Calculated properties

orthorhombic Hf0.5Zr0.5O2(100) on amorphous SiO2, O atom (bonded to 1 Zr at 1.91 Å and 1 Hf at 1.95 Å with an angle of 154°; 2.2 Å from the defect's centre; 0.8 Å into the orthorhombic Hf0.5Zr0.5O2 from the interface) at an O vacancy (charge +2; 3.0 Å into the orthorhombic Hf0.5Zr0.5O2 from the interface) in a stack / r2SCAN ΔSCF on HSE06 geometries (remark: atoms' shifts narrowly missed their lab check; one small model of the interface; the alloy is an ordered stand-in) / ΔBE (O 1s, same atom, with defect minus without): 0.39 eV